{"formula": "GdGa3O6", "sg": "C2/m", "xc": "r²SCAN", "formation energy [eV per atom]": -2.4}
{"formula": "TiNi4Al5", "sg": "P4/mmm", "xc": "PET-OMat-S (machine-learned potential)", "remark": "without LO-TO splitting", "highest zone-center phonon [cm⁻¹]": 347}
{"formula": "TiPtZn", "sg": "P-3m1", "xc": "GGA-PBEsol", "calculated band gap [eV]": 0.0}
{"formula": "Zn2Pb2Bi3As", "sg": "C2", "xc": "r²SCAN", "density [g/cm³]": 7.739, "mean distance to the nearest neighbour [Å]": 2.631, "lattice constant a [Å]": 14.42, "lattice constant b [Å]": 6.446, "lattice constant c [Å]": 6.388, "β of the conventional cell [°]": 115.7}
{"formula": "BeMn2O3", "sg": "Imm2", "xc": "GGA-PBEsol", "remark": "not the ground state; without LO-TO splitting", "highest zone-center phonon [cm⁻¹]": 706}
{"formula": "SrAuZnGa", "sg": "R3m", "xc": "MACE-MPA-0 (machine-learned potential)", "remark": "without LO-TO splitting", "highest zone-center phonon [cm⁻¹]": 174}
{"formula": "RhGaBr6", "sg": "C2", "xc": "HSE06+D3", "calculated smallest direct gap [eV]": 3.135}
{"formula": "Be2Si2Bi3Sb", "sg": "C2", "xc": "SCAN+rVV10", "volume [Å³ per atom]": 26}
{"formula": "AuInPd", "sg": "F-43m", "xc": "HSE12", "remark": "doubtful: the cell and its end members may not have kept one structure", "energy of mixing from AuIn2 and AuPd2 in the Fm-3m structure [meV/atom]": -289.9}
{"formula": "FrNa2TaO4", "sg": "I-42m", "xc": "mBJ", "electron effective mass [electron masses]": 0.57}
{"formula": "Na2TlInBr4", "sg": "P2/m", "case": "+3% uniaxial strain along [100], other dimensions held", "xc": "MACE-MPA-0 (machine-learned potential)", "lowest optical phonon at the zone centre (negative if imaginary) [cm⁻¹]": 25.95}
{"formula": "TaWMo2As4", "sg": "Amm2", "case": "constrained to the TaWMo2P4 lattice", "xc": "HSE06", "calculated band gap [eV]": 0.0}